First-principles data

| Crystal | Space group | System | Method | Result | experimental value |
|---|---|---|---|---|---|
| ZrRu6AlC2 | Fm-3m | - | HSE06 | ρ_calc 9.66 g/cm^3; formation energy with respect to competing phases 63 meV atom⁻¹ | - |
| AgRb2SbTe4 | Fddd, #70 | - | r²SCAN+rVV10 | rigidity modulus 7 GPa; modulus of elasticity in tension 18 GPa | - |
| Fe2MnSn | Cmcm | - | r²SCAN | average volume per atom 14.7 A^3/atom | - |
| Al8Ag55Mo | P4/mmm, #123 | - | revTPSS | magnetization M 0.00 μB per atom | - |
| Au2Ti | I4/mmm, #139 | - | r²SCAN | calculated band gap 0.00 eV | - |
| ZrAs (zirconium monoarsenide) | Cmcm, #63 | (112) surface | r²SCAN | work function 3.81 eV | - |
| RbCsSiTe3 | C2/m, #12 | - | r²SCAN+rVV10 | surface energy weighted by Wulff facet area fractions 0.19 J m⁻²; fraction of the Wulff shape covered by the predominant {hkl} family 47 %; degree of flatness of the equilibrium particle shape 1.21; crystal elongation from the Wulff construction 1.2; Wadell sphericity of the Wulff polyhedron 0.89; formation energy of a 5-nanometer particle -0.745 eV/atom | - |
| CdSiP2 (cadmium silicon phosphide) | Pna21, #33 | - | HSE06 | calculated direct band gap 2.34 eV; calculated band gap including spin-orbit coupling 2.30 eV | CdSiP2 (chalcopyrite, I-42d): smallest direct gap = 2.71 eV (90 K, thermoreflectance), band gap = 2.2 eV (0 K) |
| Mo12CrFe7O48 | R3, #146 | - | r²SCAN+U | calculated band gap 2.21 eV | - |
| Pb2GeO6 | P321 | - | r²SCAN | average volume per atom 12.2 A^3/atom | - |
| OsReLaSi2 | I-4m2, #119 | (001) surface | r²SCAN | work function 2.18 eV | - |
| W17Ta5GeSb | P4mm, #99 | - | r²SCAN | crystal elongation from the Wulff construction 1; degree of flatness of the equilibrium particle shape 1.04; fraction of the Wulff shape covered by the predominant {hkl} family 21 %; surface energy weighted by Wulff facet area fractions 2.93 J m⁻²; formation energy of a 5-nanometer particle 0.438 eV/atom; Wadell sphericity of the Wulff polyhedron 0.96 | - |
| CuGdGe24Si32P5H | P1, #1 | - | r²SCAN | ρ_calc 3.77 g/cm^3; formation energy with respect to competing phases 88 meV atom⁻¹; cohesion energy 4.21 eV/atom | - |
| Nb2SiTe4 | P21/c, #14 | - | r²SCAN+rVV10 | magnetization M 0.00 μB per atom | - |
| ThLa6CaC10 | P2/m, #10 | - | PBEsol | average volume per atom 18.6 A^3/atom | - |
| TiCuAg2 | P4/nmm | - | r²SCAN | average volume per atom 15.8 A^3/atom | - |
| K4Na4Tl3InAl4F24 | P-42m | - | r²SCAN+rVV10 | rigidity modulus 28 GPa; modulus of elasticity in tension 72 GPa | - |
| SnLa3N | R-3m, #166 | - | PBEsol | formation energy -1.03 eV/atom | - |
| gamma-dicalcium silicate | - | - | HSE06 | calculated band gap 5.92 eV | - |
| AlGaN2 | Pmc21, #26 | - | r²SCAN+rVV10 | ρ_calc 4.78 g/cm^3; formation energy with respect to competing phases 3 meV atom⁻¹; cohesion energy 5.28 eV/atom | - |
| Ta10C9 | C2/m, #12 | (11-2) surface | r²SCAN | work function 3.56 eV | - |
| antiperovskite SnCo3C | - | - | r²SCAN | rigidity modulus 104 GPa; modulus of elasticity in tension 271 GPa | - |
| PtYAs | P63/mmc, #194 | (10-14) surface | r²SCAN | work function 3.87 eV | - |
| Sc27NaSb6N24 | P31m, #157 | - | PBEsol | formation energy -1.81 eV/atom | - |